First-principles data

Calculations on one Ar atom in amorphous SiO2 of low density (at one cell's lowest site, centred 3.45 Å from the nearest atom of the undisturbed glass, closest contact Ar to O 3.46 Å, at rest) with r2SCAN+rVV10 (remark: the glass is a bond-switching model) yield a harmonic wavenumber of the guest with the glass held still (highest mode) of 40 cm-1 and a harmonic wavenumber of the guest with the glass held still (2nd highest mode) of 20 cm-1.
With TASK on r2SCAN geometries, we obtain for InGaZnO4 (space group R3m) doped with 1.4×10²¹ cm⁻³ H on 2.78% of the O sites (crystal with Ga and Zn in separate layers, periodic array of neutral dopants, site beside 1 Ga and 3 Zn, at the undoped r2SCAN lattice, site symmetry m, no spin-orbit coupling) (remark: not checked against measurements) a shift of the valence band edge on doping (aligned at the host's cores) of -0.136 eV, a spectral weight kept by the valence band edge of 79 %, a share of the valence band edge on H of 0.0 %, a shift of the conduction band edge on doping (aligned at the host's cores) of 0.094 eV, a spectral weight kept by the conduction band edge of 94 % and a share of the conduction band edge on H of 1.8 %.
With ωB97X-D3(BJ), we obtain for gaseous Ta(NH2)4 (name: tetraamidotantalum) a zero-point energy of 2.719 eV.
With ωB97M-V//ωB97X-D3(BJ), we obtain for WO(OH)2⁻(g) → WO(OH)(g) + OH⁻(g) (remark: not checked against measurements) a dissociation energy at 0 K of 4.50 eV.
Calculations on an O atom (bonded to 1 Ga and 3 Zn; 2.49 Å from the defect) at an O vacancy holding two H (charge +2; as one H on metal and a hydroxyl; the missing O was bonded to 4 Zn; nearest metals Zn at 2.0 Å, Zn at 2.3 Å, Zn at 2.3 Å, Zn at 2.3 Å and Zn at 3.5 Å) in amorphous 1:1:4 indium-gallium-zinc oxide with r2SCAN (remark: such values missed their lab check; a learned potential made the glass) yield a quadrupole coupling C_Q of ¹⁷O of 2.86 MHz and a field-gradient asymmetry η of 0.76.
Calculations on the etch step (*Ge)2(*GeH)GeH + HCl(g) → (*Ge)2(*GeH)GeCl + H2(g) (HCl replacing H) on Ge(100)-2×1 with the dangling bond of every dimer atom saturated by one H (cell area 1.28 nm²) with HSE06-D3(BJ)//r2SCAN+rVV10 with a ωB97M-V cluster correction (remark: r2SCAN+rVV10 missed its lab check on barriers) yield an activation barrier (from the adsorbed state) of 1.30 eV, a transition-state energy (relative to the separated reactants) of 1.10 eV, a reverse barrier (from the adsorbed products) of 1.80 eV and an overall barrier (largest rise from any state to a later one, desorption included) of 1.30 eV.
With rev-vdW-DF2//r2SCAN+rVV10, we obtain for the reaction [C4H9O3P]H* + MoCl5 → [C4H9O3P]MoCl4* + HCl at a full inhibitor layer of butylphosphonic acid (bound by BuPO3H2 + OH* → PC4H10O3* + H2O; 1.4 per nm²), less one molecule per cell, on amorphous WO3 slab with a surface OH density of 4.1 per nm², modeling the native oxide on tungsten (surface cell area 1.46 nm²) (remark: not checked against measurements; from a constrained structure, not a true saddle; one patch of a glass that a learned potential made; the true top may be higher) a transition-state energy (relative to the separated reactants) of -0.22 eV and an activation barrier (from the adsorbed state) of 0.57 eV.
Calculations on the reaction SiHI2(a) → SiI2(a) + H(a) on IrSi(011), Si termination, b < a < c axis convention with rev-vdW-DF2 (remark: not checked against measurements) yield a reaction energy (each species adsorbed separately) of -0.33 eV.
Calculations on AlCl2F adsorbed on Al/Rh-terminated RhAl(110) with optB88-vdW//rev-vdW-DF2 (remark: the same calculation in rev-vdW-DF2 missed its lab check; some starts fell apart, so it may be short-lived) yield an adsorption energy (negative if bound) of -2.07 eV and a formation energy (against Al(s), HCl(g), HF(g) and H2(g)) of -5.62 eV.
Calculations on breakdown of SiF(CH3)2 already adsorbed on ruthenium (0001) into SiFCH3* and CH3* with harmonic transition-state theory on RPBE//rev-vdW-DF2 yield a log10 of the forward rate constant in s⁻¹ (200 °C) of 10.0, a log10 of the forward rate constant in s⁻¹ (300 °C) of 10.5, a log10 of the forward rate constant in s⁻¹ (400 °C) of 10.8 and a log10 of the backward rate constant in s⁻¹ (300 °C, per site at unit coverages) of 6.7.
With PBE0-D3(BJ) on r2SCAN+rVV10 geometries, we obtain for the reaction Si-O + H2 → Si-H + H-O of one molecule with one Si-O bond in amorphous Si-O-C network in which 9% of the atoms are C and none are H (model stoichiometry Si42C10O64) (a single typical 1.61 Å bond between the attacked Si (bound to 4 O) and the leaving O (bound to 2 Si, bond angle 129°)) (remark: not checked against measurements; the glass is a bond-switching model) an energy of the molecule beside the bond before it reacts (relative to the free gas and the empty glass) of 0.26 eV.
Calculations on the gas-phase oxidative addition of H2 to Pt(CH3)2(CO) to form PtH2(CH3)2(CO) with transition-state theory with Eckart tunneling on PBE0-D3(BJ)//ωB97X-D3(BJ) (remark: the same calculation in ωB97M-V missed its lab check on rates; needs a change of spin, so may be far slower; may be far slower at low pressure; a path in another spin may be far faster; strong spin-orbit coupling is left out) yield a log10 of the rate constant in cm³ molecule⁻¹ s⁻¹ (100 °C, triplet path, high-pressure limit) of -36.6, a log10 of the rate constant in cm³ molecule⁻¹ s⁻¹ (200 °C, triplet path, high-pressure limit) of -31.2, a log10 of the rate constant in cm³ molecule⁻¹ s⁻¹ (300 °C, triplet path, high-pressure limit) of -27.7 and a log10 of the rate constant in cm³ molecule⁻¹ s⁻¹ (400 °C, triplet path, high-pressure limit) of -25.2.
Calculations on SiGe (F-43m) at a substitutional B doping level of 7.3×10²⁰ cm⁻³ (Ge-site dopant fraction x = 3.12%) (ordered alloy phase, periodic dopants in the neutral charge state, undoped r2SCAN lattice vectors, spin-orbit effects omitted) with r2SCAN (remark: not checked against measurements) yield a Fermi level below the valence band edge (undoped host with as many holes in rigid bands) of 0.296 eV and a density of states at the Fermi level (undoped host with as many holes in rigid bands) of 4e+21 per eV per cm³.
Calculations on an In atom (neighbours O at 2.05, 2.08, 2.09, 2.11 and 2.30 Å; nearest metal Zn at 3.06 Å; 4.64 Å from the defect) at an O vacancy (charge +1; the missing O was bonded to 2 In, 1 Ga and 1 Zn; nearest metals In at 1.8 Å, In at 2.1 Å, Ga at 2.1 Å, Zn at 2.7 Å and In at 3.1 Å) in a-InGaZnO4 with HSE06 on r2SCAN geometries (remark: a learned potential made the glass) yield a net s spin on the atom (in its PAW sphere) of 0.006 electrons, a net p spin on the atom (in its PAW sphere) of 0.006 electrons and a net d spin on the atom (in its PAW sphere) of 0.002 electrons.
Calculations on bis(cyclopentadienyl)dimethylhafnium adsorbed on a full inhibitor layer of butanal (bound by butanal → C4H7O* + ½ H2; 4.0 per nm²), less one molecule per cell, on W (110), bare (surface cell area 1.48 nm², p = 10 Pa) with transition-state theory on rev-vdW-DF2//r2SCAN+rVV10 (remark: not checked against measurements; with estimated vibrations) yield a log10 of the equilibrium fractional coverage by the intact molecule, ignoring reactions (250 °C) of -7.4.
With rev-vdW-DF2 on r2SCAN+rVV10 geometries, we obtain for 1T-ZrS2 monolayer, free-standing, with adjacent upper-face and lower-face S vacancies at minimum separation and one Pb atom (remark: the same calculation in r2SCAN+rVV10 missed its lab check; may not be converged; the empty opening is metastable) an energy relative to the free atom (at the transition state for passing through) of -1.67 eV and an energy relative to an adatom on the pristine sheet (at the transition state for passing through) of 0.91 eV.
Calculations on Hf0.5Zr0.5O2 (Pca2₁) doped with Ge at 6.25% of the cation sublattice (one Hf15Zr15Ge2O64 quasi-random supercell as a single-domain (111) film, equibiaxial strain of -1%, Voigt axes set with 1 on the long axis and 3 on the polarization vector counted from the fluorite structure) with LDA (remark: not checked against measurements) yield a piezoelectric constant d33,f of a clamped film (along its normal) of -3.35 pm/V.
With PBE0-D3(BJ)//ωB97X-D3(BJ), we obtain for the gas-phase DEA reaction BCl3(PH3) + e⁻ → BCl2(PH3)⁻ + Cl (remark: not checked against measurements) a thermochemical threshold energy at 0 K of 3.47 eV.
Calculations on the gas-phase dissociation WOS → WO + S with B2GP-PLYP-D3(BJ)//ωB97X-D3(BJ) (remark: not checked against measurements; a ground state's spin is unsure) yield a bond dissociation energy at 0 K of 4.94 eV.
Calculations on interstitial H in amorphous In-Ga oxide (In:Ga = 1:2) (180-atom sample no. 2) with r2SCAN (remark: a learned potential made the glass; the activation energy is too high, to judge by measurements) yield a long-range migration barrier from the deepest site (charge +1) of 1.29 eV.
With PBEsol, we obtain for randomly placed Si atoms on Pt sites in PtSi (space group Pnma) (3.0 per 100 lattice sites, or 6% of the Pt sites) (remark: the perfect host distorts too; many defects may have changed form on relaxing) a density of states at the Fermi level of 0.26 states/(eV atom).
Calculations on interstitial H in amorphous In-Ga-Zn oxide (In:Ga:Zn = 3:1:1) (charge +1, as a hydroxyl whose O is bonded to Ga at 1.87 Å, Ga at 1.88 Å, with the next O 1.69 Å from H) with r2SCAN (remark: a learned potential made the glass; this method's wavenumbers just missed their lab check) yield a harmonic O-H stretch wavenumber of 3072 cm-1, a O-H bond length of 0.998 Å and a Bader charge of H of 0.65 e.
Calculations on a C atom (bonded to H and 2 C, and to Ru of the surface; one of 4 alike) of intact adsorbed benzotriazole on bare RuAl (110) substrate (surface concentration Γ = 1.00 nm⁻²) with r2SCAN ΔSCF on r2SCAN+rVV10 geometries (remark: not checked against measurements) yield a core-level C 1s binding-energy shift (relative to C bonded to H and 2 C in gaseous benzotriazole, 1.38 and 1.40 Å from its heavy neighbours, after adding the adsorbate-free surface's work function) of -1.42 eV, an initial-state part of the C 1s shift (relative to C bonded to H and 2 C in gaseous benzotriazole, 1.38 and 1.40 Å from its heavy neighbours, after adding the adsorbate-free surface's work function) of 1.17 eV and a final-state (screening) part of the C 1s shift (relative to C bonded to H and 2 C in gaseous benzotriazole, 1.38 and 1.40 Å from its heavy neighbours, after adding the adsorbate-free surface's work function) of -2.59 eV.
Calculations on a free-standing (-111) film of 6 cation layers cut from monoclinic (P21/c) ZrO2 (bare, doped with 1 Ti for Zr per 44 Å² cell, dopants in the second cation layer) with r2SCAN+rVV10 (remark: not checked against measurements) yield a mean effective coordination number of Ti of 5.4, a mean bond length of Ti of 1.995 Å, a mean Bader charge of Ti of 2.33 e and a mean change in the bond vectors far from the dopants of 0.01 Å.
With B3LYP-D4/C-PCM, we obtain for the fourth transition state in the aqueous cleavage of the Zr-O bond of Zr(OH)3-OZr(OH)3 (a cluster model of ZrO2) by H2PO4⁻ (3 further explicit waters, etchant at 1 mol/L, a path on which the metal first binds the new group; at this point: Zr-O breaks) a Zr-O distance (bond to the leaving group) of 3.461 Å and a magnitude of the imaginary frequency of 44 cm-1.
With ωB97X-D3(BJ), we obtain for gaseous Ru(EtCp)(dmpd) (name: (2,4-dimethylpentadienyl)(ethylcyclopentadienyl)ruthenium (DER)) a shortest Ru-C distance (center to ligand) of 2.133 Å, a longest Ru-C distance (center to ligand) of 2.207 Å and a EtCp-Ru-dmpd angle of 174 degrees.
Calculations on a vacuum-separated HfO2 (110) slab containing 8 cation planes and constructed from the non-centrosymmetric orthorhombic structure (space group Pca2_1) (P ∥ c, 1 × (O → 2 F) per face, 36 Å² cell) with HSE06 on r2SCAN+rVV10 geometries (remark: this method missed its lab check; the k-mesh can miss a band edge) yield an ionisation energy (from the bulk band edge, mean of both faces) of 9.20 eV.
Calculations on B substituted at the Ti position in non-crystalline TiN (avg. over sites) with r2SCAN (remark: not checked against measurements; a learned potential made the glass; some hops differ from the host atom's; sites were chosen for an easy hop of the host's atom) yield a binding energy to a neighbouring Ti vacancy (positive if they attract) of 0.56 eV and an activation energy of the vacancy hop relative to Ti's own (barrier difference less binding) of -0.39 eV.
With HSE06 ΔSCF on r2SCAN+rVV10 geometries, we obtain for a surface Al atom (bonded to 3 N, and to O of the adsorbate; 0.1 Å below the adsorbate-free surface's top heavy atom) beside intact adsorbed EtOH on bare AlN (10-10) substrate (surface concentration Γ = 1.08 nm⁻²) (remark: its lab check passed, but had no case like this; its calibration, in a metal, may not carry over; at best metastable, as a reacted form is lower) a core-level Al 2p3/2 binding energy (from the vacuum level of the adsorbate-free surface, calibrated to one measured line) of 78.06 eV.
Calculations on the dissociative (e,2e) reaction of gas-phase BH3(PH3) leading to neutral BH2(PH3) and the H⁺ ion with r2SCAN-D4//ωB97X-D3(BJ) (remark: not checked against measurements) yield a thermochemical threshold energy at 0 K of 17.31 eV.
With r2SCAN+rVV10, we obtain for lone Cu atom on a substrate-free pristine InSe single layer (remark: this method missed its lab check) a binding energy (at its deepest site, against the free atom, positive if bound) of 2.13 eV and an energy relative to bulk Cu (at its deepest site) of 2.00 eV.
With LC-ωPBE-D3(BJ)/SMD//B3LYP-D4 with no outer waters, we obtain for the aqueous equilibrium [Ba(H2O)9]²⁺ + C2H3O2⁻ ⇌ [Ba(C2H3O2)(H2O)7]⁺ + 2 H2O (ligand, in any protonation state: acetate) (remark: the same calculation in ωB97M-V/SMD missed its lab check; the method's mean absolute error on like measurements is 8.8 log units) a log10 of the binding constant at 25 °C of 3.4.